Computed values

Within DFT-LDA, AlNiCl6 [C2/m] (+4.5% biaxial strain in the (100) plane) is found to have a DOS within ~0.4 eV of EF of 0.392 states/eV per atom, a degree of spin polarisation around EF of 55.23 % and a max. atomic spin moment ms of 0.634 Bohr magnetons.

Pt3SnTe8 [P-3m1] was studied in HSE06+D3(BJ), where its DOS within ~0.4 eV of EF equals 0.276 states/eV per atom.